With r2SCAN with semicore states, we obtain for a Ga atom (bonded to 4 O at 1.80 to 1.89 Å) (the higher in coupling of 2 such) in amorphous gallium-zinc oxide (5:1 Ga:Zn) (defect-free quenched configuration #4) (remark: such values missed their lab check; a learned potential made the glass) a ⁷¹Ga quadrupole coupling constant (C_Q) of 18.3 MHz.

Calculations on a Ga atom (bonded to 5 O; 3.65 Å from the defect) at an O vacancy holding two H (charge +2; as one H on metal and a hydroxyl; the missing O was bonded to 1 In, 2 Ga and 1 Zn; nearest metals Ga at 1.8 Å, Ga at 2.3 Å, In at 2.4 Å, Zn at 2.8 Å and Ga at 3.4 Å) in a-InGaZnO (In:Ga:Zn = 2:3:1) with LAK on r2SCAN geometries (remark: such values missed their lab check; a learned potential made the glass) yield a ⁷¹Ga quadrupole coupling constant (C_Q) of 10.0 MHz.